First-principles data

Crystal  Space group  Case  Theory  Remark  Result
tetragonal Mn2FeAl3  P4/mmm, No. 123  -  DFT-LDA  -  calculated band gap 0.00 eV
tetragonal CoPtSi4  P4/mmm, No. 123  -  SevenNet-0 (machine-learned potential)  without LO-TO splitting  top optical phonon 381 cm⁻¹
orthorhombic NiCr  Pmma, No. 51  -  BEEF-vdW  without LO-TO splitting  top optical phonon 284 cm⁻¹
wurtzite CdTe  P63mc  +3% biaxial strain in the (11-20) plane, other dimensions held  Stillinger-Weber (force field)  -  energy relative to the unstrained cell 12.38 meV/atom; mean in-plane stress, positive in tension 1.821 GPa
orthorhombic Ta2NbMoS8  Pmm2, No. 25  -  rVV10  without LO-TO splitting  top optical phonon 383 cm⁻¹
Cd3STe2  P-3m1  -  r2SCAN meta-GGA  -  density of states within about 0.2 eV of the Fermi level 0.233 states/eV per atom
GaBAs2  R3m  -0.5% biaxial strain in the (10-10) plane  r2SCAN meta-GGA  -  lattice constant c 18.31 Å; density 5.311 g/cm³; mean distance to the nearest neighbour 2.172 Å; shortest distance from B to its first shell of neighbours 2.063 Å; longest distance from B to its first shell of neighbours 2.235 Å; strain normal to the (10-10) plane 0.240 %
hexagonal YAgO2  P6_3/mmc, No. 194  under an applied pressure of 16 GPa  HSE06 hybrid DFT  -  calculated smallest direct gap 4.244 eV
tetragonal YAgNiB2C  I-4m2, No. 119  -  DFT (PBEsol)  -  volume 11.9 Å³ per atom
tetragonal Sr2HFCl2  P-4m2, No. 115  -  TPSS  doubtful  hole mass (harmonic mean over directions) 1.829 m_e
monoclinic Cd2Hg4Se5S  Cm, No. 8  -  r2SCAN meta-GGA  -  mean distance from S to its 4 nearest neighbours 2.566 Å; mean distance from Se to its 4 nearest neighbours 2.670 Å
tetragonal PtPdSi4  P4/mmm, No. 123  -  r2SCAN meta-GGA  without LO-TO splitting  top optical phonon 383 cm⁻¹